formula & case & functional & remark & result \\
\hline
adsorbate-free (100) surface of Si$_{0.5}$Ge$_{0.5}$ with p(2×2)-ordered tilted dimers & Al atom (in C4H10AlO; bonded to O and C, and to Ge of the surface) of reacted AlMe2(OiPr) (split into C4H10AlO (on Ge and Si) and CH3 (on Si)), adsorbate coverage of 0.82 per nm² & HSE06 ΔSCF on r2SCAN+rVV10 geometries & its lab check passed, but had no case like this; one random arrangement of the alloy; its calibration, in a metal, may not carry over; other products may be lower & BE(Al 2p3/2) relative to E$_{vac}$ of the surface prior to adsorption (single-line experimental calibration) 79.12 eV \\
AlN(0001) with a 3:4 ratio of adsorbed F to top-layer Al & surface Al atom (bonded to 3 N, and to C of the adsorbate; 1.7 Å below the adsorbate-free surface's top heavy atom; Al-N 1.88 Å, Al-adsorbate C 2.13 Å) beside intact adsorbed GaMe3, adsorbate coverage of 1.00 per nm² & PBEsol ΔSCF on r2SCAN+rVV10 geometries & its lab check passed, but had no case like this; the slab has an unscreened polarization field; the slab's own field lowers the top's lines by roughly 0.55 eV against the substrate's; its calibration, in a metal, may not carry over; at best metastable, as a reacted form is lower; a bond of the surface opens & BE(Al 2p3/2) relative to E$_{vac}$ of the surface prior to adsorption (single-line experimental calibration) 80.20 eV \\
bare Al(111) & Al atom (in C2H6Al; bonded to 2 C, and to 2 Al of the surface) of the adsorbed product of the step AlHMe2 → AlMe2* + H*, coverage 0.91 per nm² & RPBE ΔSCF on r2SCAN+rVV10 geometries & its lab check passed, but had no case like this; the product may have lower forms & Al 2p3/2 core-level binding energy relative to E$_F$ (calibrated against one experimental peak) 72.38 eV; Al 2p3/2 binding energy shift relative to the substrate peak -0.26 eV \\
bare α-Al2O3(0001) & surface Al atom (bonded to 3 O, and to F of the adsorbate; 0.4 Å above the adsorbate-free surface's top heavy atom) beside intact adsorbed SiF2, coverage 0.73 per nm² & r2SCAN ΔSCF on r2SCAN+rVV10 geometries & its lab check passed, but had no case like this; partly dissociated, with a bond stretched by over 18%; its calibration, in a metal, may not carry over; at best metastable, as a reacted form is lower & BE(Al 2p3/2) relative to E$_{vac}$ of the surface prior to adsorption (single-line experimental calibration) 79.42 eV \\
clean Ir(111) surface & Al atom (bonded to H and 2 C) of intact adsorbed AlHMe2, adsorbate coverage of 0.98 per nm² & r2SCAN ΔSCF on r2SCAN+rVV10 geometries & its lab check passed, but had no case like this; its calibration, in a metal, may not carry over; at best metastable, as a reacted form is lower; a charge-transfer final state, so the main line may lie higher & Al 2p3/2 core-level binding energy relative to E$_F$ (calibrated against one experimental peak) 73.28 eV \\
trimethylsilylated α-cristobalite SiO$_2$(101) (2.4 OSiMe3/nm², 2.4 OH/nm²) & Al atom (bonded to H and 2 C, and to O of the surface) of intact adsorbed AlHMe2, adsorbate coverage of 0.61 per nm² & r2SCAN ΔSCF on r2SCAN+rVV10 geometries & its lab check passed, but had no case like this; one of several forms of this termination; its calibration, in a metal, may not carry over & BE(Al 2p3/2) relative to E$_{vac}$ of the surface prior to adsorption (single-line experimental calibration) 77.53 eV \\
bare monoclinic HfO2(001) & Al atom (bonded to 3 C, and to O of the surface) of intact adsorbed AlMe3, coverage 0.95 per nm² & HSE06 ΔSCF on r2SCAN+rVV10 geometries & its lab check passed, but had no case like this; the surface is metastable, as it has a lower form; its calibration, in a metal, may not carry over; at best metastable, as a reacted form is lower & BE(Al 2p3/2) relative to E$_{vac}$ of the surface prior to adsorption (single-line experimental calibration) 78.18 eV \\
pristine (0001) facet of β-phase Si$_3$N$_4$ & Al atom (bonded to 3 C, and to N of the surface) of intact adsorbed AlEt3, adsorbate coverage of 0.67 per nm² & r2SCAN ΔSCF on r2SCAN+rVV10 geometries & its lab check passed, but had no case like this; the surface is metastable, as it has a lower form; its calibration, in a metal, may not carry over; at best metastable, as a reacted form is lower & BE(Al 2p3/2) relative to E$_{vac}$ of the surface prior to adsorption (single-line experimental calibration) 79.40 eV \\
clean Mo(110) surface & Al atom (bonded to 3 N, and to 3 Mo of the surface) of intact adsorbed Al(NMe2)3, adsorbate coverage of 0.89 per nm² & PBEsol ΔSCF on r2SCAN+rVV10 geometries & its lab check passed, but had no case like this; its calibration, in a metal, may not carry over & Al 2p3/2 core-level binding energy relative to E$_F$ (calibrated against one experimental peak) 73.31 eV \\
hydroxylated wurtzite ZnO(10$\bar{1}$0) (OH_t 3.0 nm⁻², OH_br 3.0 nm⁻², H$_2$O 3.0 nm⁻²) & Al atom (in AlCl2; bonded to 2 Cl, and to 2 O of the surface) of the adsorbed product of the step O-H* + AlCl3 → O-AlCl2* + HCl, adsorbate coverage of 0.75 per nm² & PBEsol ΔSCF on r2SCAN+rVV10 geometries & its lab check passed, but had no case like this; its calibration, in a metal, may not carry over; the product may have lower forms & BE(Al 2p3/2) relative to E$_{vac}$ of the surface prior to adsorption (single-line experimental calibration) 78.94 eV \\
surface-hydroxylated m-ZrO$_2$(001) (7.5 OH_br/nm²) & Al atom (in C4H10Al; bonded to 2 C, and to 2 O of the surface) of the adsorbed product of the step O-H* + AlEt3 → O-AlEt2* + C2H6, adsorbate coverage of 0.93 per nm² & PBEsol ΔSCF on r2SCAN+rVV10 geometries & its lab check passed, but had no case like this; its calibration, in a metal, may not carry over; the product may have lower forms & BE(Al 2p3/2) relative to E$_{vac}$ of the surface prior to adsorption (single-line experimental calibration) 77.24 eV \\